Computed values

With AM05, we obtain for the neutral magnesium vacancy (VMg) (site 1 of 3) in Mg3Cd3S4Te2 in Pm (24-atom cell, from the pure elements) (remark: doubtful: it includes the strain energy of another functional's geometry) an energy of formation of 4.39 eV.
Calculations on a (110)-oriented Tl2S2Te surface in Cmc2_1 (17.8 Å film) with HSE06 yield an E_vac − E_CBM of 3.35 eV.
With HSE06, we obtain for RhPt2Zn in R-3m (remark: doubtful: it includes the strain energy of another functional's geometry) an E_form of -0.31 eV per atom.
With optB86b-vdW, we obtain for RbBrF in I4/mmm a calculated band gap Eg of 2.30 eV.
Calculations on a neutral Se vacancy (site 2 of 2) in Zn6S3Se2Te in P3m1 (36-atom cell, from the pure elements) with PBEsol yield an energy of formation of 3.54 eV.
With PBEsol, we obtain for Ba3Cu2Si4 in C2/m a Debye characteristic temperature from elastic data of 287.2 K.
Calculations on Sc2Se3 in P2_1/m with HSE06 yield a shortest interatomic distance d_min of 2.595 Å.
Calculations on a (100)-oriented Sr2NiH5 surface in I4mm (10.3 Å film) with r2SCAN yield a N(E) within ~0.2 eV of EF of 0.357 states/eV per atom.
With r2SCAN, we obtain for the neutral oxygen vacancy (VO) (5-fold site) in CsSr2Nb3O10 in P4/mmm (32-atom cell) (remark: doubtful: the moment doesn't fit the electron count, so bands are partly filled on this k-mesh) a total spin moment ms of the cell of 0.561 Bohr magnetons and a maximum local spin moment of 0.072 Bohr magnetons.
With HSE06, we obtain for a (11-20)-oriented Sc2SbSe surface in R-3m (9.9 Å film) a N(E) within ~0.2 eV of EF of 0.399 states/eV per atom.
With SOGGA, we obtain for a (100)-oriented U2Pd2In surface in P4/mbm (3.7 Å film) (remark: doubtful: it includes the strain energy of another functional's geometry) a surface energy of 1.68 J m⁻².
With PBEsol, we obtain for iridium on the cobalt site (IrCo) (next to 2 Ag, 8 Co and 2 Cu) in Co6AgCu in C2/m (1 in 24) a N(E) within ~0.4 eV of EF of 1.199 states/eV per atom, a spin polarization around the Fermi energy of -70.04 %, a total spin moment ms of the cell of 39.15 Bohr magnetons and a maximum local spin moment of 1.773 Bohr magnetons.
With HSE06, we obtain for Be2Zn3SSe4 in Imm2 a V/N of 19.9 A^3/atom.
Calculations on a neutral lanthanum antisite on the potassium site (LaK) (site 1 of 2) in RbK2LaI6 in R3 (30-atom cell) with PBE0 yield a calculated largest spacing between adjacent energy levels near the Fermi level of 3.619 eV and a calculated HOMO-LUMO energy gap ΔEHL of 1.596 eV.
With PBEsol+DMFT, we obtain for a (110)-oriented Sc2NiIn surface in P4/mmm (4.5 Å film) a largest local d moment surviving at long times in the paramagnet of 0.015 Bohr magnetons, a largest instantaneous d-shell moment m_inst of 1.021 Bohr magnetons and a QP mass enhancement of 1.029.
With r2SCAN, we obtain for the neutral magnesium vacancy (VMg) in K2MgSnTe4 in I-42m (32-atom cell, from the pure elements) an energy of formation of 3.91 eV.
With PBEsol, we obtain for a (100)-oriented Hf2MoSi2 surface in P4/mbm (9.9 Å film) a N(E) within ~0.2 eV of EF of 0.757 states/eV per atom.
With MS2, we obtain for Ta4Cr7Mo in Cmm2 (close pair) (remark: doubtful: it includes the strain energy of another functional's geometry) a defect–defect interaction energy (negative if attractive) of -0.028 eV.
With PBEsol, we obtain for a (0001)-oriented TaNi3 surface in R-3m (12.8 Å film) a workfunction of 5.07 eV.
Calculations on a neutral U vacancy in UGeTe in I4/mmm (30-atom cell, from the pure elements) with PBEsol yield an energy of formation of 2.01 eV.
Calculations on fluorine on the chlorine site (FCl) (2-fold site) in K2NaIrCl6 in I4/m (1 in 18) with PBEsol yield a substitution energy of -1.26 eV.
With rev-vdW-DF2, we obtain for a sheet of HfTe2 in R-3m (3 layers) (remark: doubtful) a workfunction of 4.93 eV.
With r2SCAN, we obtain for the neutral silicon vacancy (VSi) in YPd2Si in P6_3/mmc (32-atom cell) a N(E) within ~0.4 eV of EF of 0.508 states/eV per atom.
Calculations on B substituting for Si (site 4 of 6) in Sn2Ge2Si3 in Cm (1 in 18) with PET-OMAD-S+D3(BJ) (machine-learned potential) yield a substitution energy of 0.87 eV.